First-principles data

At the DFT-r2SCAN level, tetragonal CsBa₄Hf₂Ta₃O₁₆ (space group No. 123) shows a net magnetization of 0.00 μB/atom.

According to r2SCAN+rVV10, rhombohedral K₃Y₅Bi₄Se₂ (space group No. 166) has a net magnetization of 0.00 μB/atom.

At the DFT-r2SCAN level, cubic Ag₃Nb₄O₁₂ (space group No. 204) (remark: the magnetic order is undecided) shows a net magnetization of 0.05 μB/atom.

According to DFT-r2SCAN, hexagonal Hf₂GeB₂ (space group No. 194) has a net magnetization of 0.00 μB/atom.

According to DFT (LDA), tetragonal SrNiRhGa₂ (space group No. 129) has a net magnetization of 0.00 μB/atom.

At the DFT-r2SCAN level, rhombohedral SrCa₃Ni₁₃ (space group No. 160) (remark: the magnetic order is undecided) shows a net magnetization of 0.00 μB/atom.

At the r2SCAN+D4 level, 2H-vanadium(IV) selenide (space group No. 194) shows a net magnetization of 0.00 μB/atom.

At the r2SCANh level, tetragonal AgPH₂S (space group No. 84) shows a net magnetization of 0.00 μB/atom.